Simulation summary

HfNi4P2 (P42/mnm), (100) surface plane, a half layer of Hf termination above Ni / r²SCAN / isotropic surface stress f (tensile positive): 0.2 N/m
β-Na3AlH6 (Fm-3m), (100) surface plane, H termination above 2 Na, from the bulk band edges / r²SCAN / electron affinity χ: 1.59 eV
Ge0.622Zn0.378Te (R3m), random substitutional alloy / r2SCAN+rVV10 (remark: The semilocal gap was 0.06 eV narrower at other k-points than at the end members' valleys, so the gap is too wide by about that) / V/N: 27.7 Å³/atom
ordered Hf0.75Zr0.25O2 (P-1), O self-interstitial / HSE06 / double donor level (1+/2+) above E_v: 0.82 eV / double donor level (1+/2+) below E_c: 4.69 eV / donor level (0/1+) above E_v: 0.85 eV / donor level (0/1+) below E_c: 4.66 eV / transition level (2-/0) above E_v: 2.43 eV / transition level (2-/0) below E_c: 3.08 eV
β-PtI2 (P21/c), (100) surface plane, I termination above Pt, I and I, from the bulk band edges / HSE06 / ionization potential: 6.06 eV
Cu0.375Ag0.625AlSe2 (I-42d), random alloy / HSE06 / calculated band gap: 2.20 eV
Na2Li(NH2)3 (P42/m), Na self-interstitial, in equilibrium with the phases into which the crystal would decompose / r2SCAN with HSE06 band edges / E_form (E_F at midgap): -0.34 eV
WS2, Cu migration by the interstitial mechanism, bulk 2H, charge +1 / HSE06 (remark: this method missed its lab check) / energy barrier for diffusion within the (0 0 1) plane: 0.38 eV